DFT (r2SCAN) gives gadolinium hydride oxide (GdHO) [F-43m] a dE_g/dP of 2.0 meV/GPa, a theoretical band gap volume deformation potential of -0.25 eV, a theoretical volume deformation potential of the minimum direct band gap of -0.44 eV, a relative change in magnetic moment per unit volumetric strain, (dM/M)/(dV/V) of 0.02 and a modulus of hydrostatic compression of 128 GPa.

DFT (r2SCAN) gives MnV2Se2S2 [C2/m] a dE_g/dP of -11.2 meV/GPa, a theoretical band gap volume deformation potential of 0.80 eV, a theoretical volume deformation potential of the minimum direct band gap of 1.10 eV, a relative change in magnetic moment per unit volumetric strain, (dM/M)/(dV/V) of 0.47 and a modulus of hydrostatic compression of 71.9 GPa.

r2SCAN+rVV10 predicts that C18H33N3O5 [P1] has a dE_g/dP of 76.9 meV/GPa, a theoretical band gap volume deformation potential of -0.85 eV, a theoretical volume deformation potential of the minimum direct band gap of -0.73 eV and a modulus of hydrostatic compression of 11.1 GPa.

r2SCAN+rVV10 predicts that SnNTe [P21/c] has a dE_g/dP of -154 meV/GPa, a theoretical band gap volume deformation potential of 1.43 eV, a theoretical volume deformation potential of the minimum direct band gap of 1.27 eV and a modulus of hydrostatic compression of 9.3 GPa.

DFT (r2SCAN) predicts that TaIrGe [F-43m] has a dE_g/dP of -2.9 meV/GPa, a theoretical band gap volume deformation potential of 0.64 eV, a theoretical volume deformation potential of the minimum direct band gap of 0.15 eV and a modulus of hydrostatic compression of 216 GPa.

r2SCAN+rVV10 gives (N2H6)(BF4)2 [P-1] a dE_g/dP of 137 meV/GPa, a theoretical band gap volume deformation potential of -4.36 eV, a theoretical volume deformation potential of the minimum direct band gap of -5.26 eV and a modulus of hydrostatic compression of 31.8 GPa.

r2SCAN+U gives BaCo(PO4)2 [R-3] a dE_g/dP of -15.3 meV/GPa, a theoretical band gap volume deformation potential of 0.99 eV, a theoretical volume deformation potential of the minimum direct band gap of 0.92 eV, a relative change in magnetic moment per unit volumetric strain, (dM/M)/(dV/V) of 0.96 and a modulus of hydrostatic compression of 65.0 GPa.

r2SCAN+rVV10 gives BaGeTe2 [C2/c] a dE_g/dP of -73.1 meV/GPa, a theoretical band gap volume deformation potential of 1.78 eV, a theoretical volume deformation potential of the minimum direct band gap of 0.62 eV and a modulus of hydrostatic compression of 24.4 GPa.

DFT (r2SCAN) predicts that RbLi6(BO3)2F [Pnma] has a dE_g/dP of 114 meV/GPa, a theoretical band gap volume deformation potential of -6.10 eV, a theoretical volume deformation potential of the minimum direct band gap of -6.22 eV and a modulus of hydrostatic compression of 53.5 GPa.

DFT (r2SCAN) gives AgIn(SeO4)2 [R-3] a dE_g/dP of -15.5 meV/GPa, a theoretical band gap volume deformation potential of 0.62 eV, a theoretical volume deformation potential of the minimum direct band gap of 0.60 eV and a modulus of hydrostatic compression of 40.1 GPa.

DFT (r2SCAN) gives K2HfF6 [Fm-3m] a dE_g/dP of 202 meV/GPa, a theoretical band gap volume deformation potential of -3.61 eV, a theoretical volume deformation potential of the minimum direct band gap of -3.61 eV and a modulus of hydrostatic compression of 17.9 GPa.

DFT (r2SCAN) gives Sc6ReO12 [R-3] a dE_g/dP of -1.3 meV/GPa, a theoretical band gap volume deformation potential of 0.24 eV, a theoretical volume deformation potential of the minimum direct band gap of 0.22 eV, a relative change in magnetic moment per unit volumetric strain, (dM/M)/(dV/V) of 0.08 and a modulus of hydrostatic compression of 179 GPa.

r2SCAN+rVV10 gives BaYAuTe3 [Cmcm] a dE_g/dP of -38.9 meV/GPa, a theoretical band gap volume deformation potential of 1.65 eV, a theoretical volume deformation potential of the minimum direct band gap of 1.18 eV and a modulus of hydrostatic compression of 42.5 GPa.

r2SCAN+rVV10 predicts that ordered Ba0.8Ca0.2Se [R-3m] has a dE_g/dP of -43.6 meV/GPa, a theoretical band gap volume deformation potential of 1.86 eV, a theoretical volume deformation potential of the minimum direct band gap of 1.99 eV and a modulus of hydrostatic compression of 42.6 GPa.

DFT (r2SCAN) predicts that SrCoZr2N4 [Cmcm] has a dE_g/dP of -9.5 meV/GPa, a theoretical band gap volume deformation potential of 1.62 eV, a theoretical volume deformation potential of the minimum direct band gap of 1.42 eV, a relative change in magnetic moment per unit volumetric strain, (dM/M)/(dV/V) of 0.63 and a modulus of hydrostatic compression of 170 GPa.

r2SCAN+rVV10 gives Ba5PdSe4 [I4/mmm] a dE_g/dP of -59.6 meV/GPa, a theoretical band gap volume deformation potential of 2.32 eV, a theoretical volume deformation potential of the minimum direct band gap of 2.32 eV and a modulus of hydrostatic compression of 38.9 GPa.

r2SCAN+rVV10 gives K3BP2 [C2/c] a dE_g/dP of -0.7 meV/GPa, a theoretical band gap volume deformation potential of 0.02 eV, a theoretical volume deformation potential of the minimum direct band gap of 0.04 eV and a modulus of hydrostatic compression of 21.7 GPa.

DFT (r2SCAN) predicts that Y2O2(O2) [C2/m] has a dE_g/dP of -15.2 meV/GPa, a theoretical band gap volume deformation potential of 2.19 eV and a modulus of hydrostatic compression of 145 GPa.

r2SCAN+U predicts that BaFeF4 [Cmc21] has a dE_g/dP of 35.0 meV/GPa, a theoretical band gap volume deformation potential of -1.94 eV, a theoretical volume deformation potential of the minimum direct band gap of -2.02 eV, a relative change in magnetic moment per unit volumetric strain, (dM/M)/(dV/V) of 0.02 and a modulus of hydrostatic compression of 55.4 GPa.

DFT (r2SCAN) predicts that Nd10S19 [P42/n] (remark: 4f levels left out) has a dE_g/dP of -22.7 meV/GPa, a theoretical band gap volume deformation potential of 1.87 eV, a theoretical volume deformation potential of the minimum direct band gap of 1.87 eV and a modulus of hydrostatic compression of 82.2 GPa.

r2SCAN+rVV10 gives digallium tetrabromide (GaBr2) [R3c] a dE_g/dP of -232 meV/GPa, a theoretical band gap volume deformation potential of 3.05 eV, a theoretical volume deformation potential of the minimum direct band gap of 1.87 eV and a modulus of hydrostatic compression of 13.2 GPa.

DFT (r2SCAN) gives Mg6Se5S [C2/m] a dE_g/dP of 26.3 meV/GPa, a theoretical band gap volume deformation potential of -1.79 eV, a theoretical volume deformation potential of the minimum direct band gap of -2.24 eV and a modulus of hydrostatic compression of 68.0 GPa.

r2SCAN+rVV10 gives C22H26Br2N2O2 [P-1] a dE_g/dP of -87.8 meV/GPa, a theoretical band gap volume deformation potential of 1.02 eV, a theoretical volume deformation potential of the minimum direct band gap of 0.73 eV and a modulus of hydrostatic compression of 11.6 GPa.

r2SCAN+U gives Mg30NiCoO32 [P4/mmm] a dE_g/dP of -5.4 meV/GPa, a theoretical band gap volume deformation potential of 0.91 eV, a relative change in magnetic moment per unit volumetric strain, (dM/M)/(dV/V) of -0.01 and a modulus of hydrostatic compression of 169 GPa.

r2SCAN+U+rVV10 predicts that C7H9CoNO7 [P-1] has a dE_g/dP of -87.2 meV/GPa, a theoretical band gap volume deformation potential of 3.08 eV, a theoretical volume deformation potential of the minimum direct band gap of 3.27 eV, a relative change in magnetic moment per unit volumetric strain, (dM/M)/(dV/V) of -0.03 and a modulus of hydrostatic compression of 35.3 GPa.

DFT (r2SCAN) predicts that KZnBP2O8 [C2/c] has a dE_g/dP of 73.8 meV/GPa, a theoretical band gap volume deformation potential of -2.84 eV, a theoretical volume deformation potential of the minimum direct band gap of -2.92 eV and a modulus of hydrostatic compression of 38.5 GPa.

r2SCAN+U predicts that Ag2NiSnF8 [P2/m] has a dE_g/dP of -47.8 meV/GPa, a theoretical band gap volume deformation potential of 0.88 eV, a theoretical volume deformation potential of the minimum direct band gap of 0.50 eV, a relative change in magnetic moment per unit volumetric strain, (dM/M)/(dV/V) of -0.02 and a modulus of hydrostatic compression of 18.4 GPa.

r2SCAN+rVV10 predicts that PbC10N2H8Br2 [C2/m] has a dE_g/dP of -148 meV/GPa, a theoretical band gap volume deformation potential of 2.11 eV, a theoretical volume deformation potential of the minimum direct band gap of 1.59 eV and a modulus of hydrostatic compression of 14.2 GPa.

r2SCAN+rVV10 predicts that NH4VO2(HPO4) [Pca21] has a dE_g/dP of -19.0 meV/GPa, a theoretical band gap volume deformation potential of 0.67 eV, a theoretical volume deformation potential of the minimum direct band gap of 0.67 eV and a modulus of hydrostatic compression of 35.1 GPa.

DFT (r2SCAN) predicts that Ba2CuWO6 [C2/m] has a dE_g/dP of -25.8 meV/GPa, a theoretical band gap volume deformation potential of 2.80 eV, a relative change in magnetic moment per unit volumetric strain, (dM/M)/(dV/V) of 0.11 and a modulus of hydrostatic compression of 108 GPa.

DFT (r2SCAN) predicts that AlCrS3 [Pnma] has a dE_g/dP of -5.8 meV/GPa, a theoretical band gap volume deformation potential of 0.25 eV, a theoretical volume deformation potential of the minimum direct band gap of 0.33 eV, a relative change in magnetic moment per unit volumetric strain, (dM/M)/(dV/V) of 0.25 and a modulus of hydrostatic compression of 43.4 GPa.

DFT (r2SCAN) predicts that Cu2Mg3(AsO4)3 [C2/c] has a dE_g/dP of 16.9 meV/GPa, a theoretical band gap volume deformation potential of -1.97 eV, a theoretical volume deformation potential of the minimum direct band gap of -1.99 eV, a relative change in magnetic moment per unit volumetric strain, (dM/M)/(dV/V) of 0.01 and a modulus of hydrostatic compression of 116 GPa.